Compound	Case	Theory	Remark	¹⁷O C_Q [MHz]	Electric-field-gradient (EFG) asymmetry η
amorphous form of InGaZnO4	O atom (bonded to 2 In and 2 Zn; 3.15 Å from the defect) at an O vacancy (charge +2; the missing O was bonded to 3 In and 1 Zn; nearest metals In at 2.2 Å, In at 2.4 Å, Zn at 2.5 Å, In at 2.5 Å and Zn at 3.1 Å)	r²SCAN	such values missed their lab check; a learned potential made the glass; the sign means little, as η is near 1	3.71	0.95